Simulation summary

With optB86b-vdW, we obtain for monoclinic SbTe₅ (space group P2/m) (+3% equibiaxial strain in (001), other strain components zero) a density of states within about 0.2 eV of the Fermi energy of 0.521 states/eV per atom.
Calculations on Sc2HfTe4 (space group Cmmm) with HSE06 yield a density of states within about 0.2 eV of the Fermi energy of 0.432 states/eV per atom.
With vdW-DF3-opt1, we obtain for PdCu2Al (space group P4/mmm) a density of states within about 0.2 eV of the Fermi energy of 0.394 states/eV per atom and a Fermi-surface average of vF of 6.658 10⁵ m/s.
Calculations on monoclinic MgAgAl₄ (space group C2/m) (+1.6% equibiaxial strain in (001)) with HSE06 yield a density of states within about 0.2 eV of the Fermi energy of 0.283 states/eV per atom and a mean in-plane stress σ∥ (positive = tensile) of 1.523 GPa.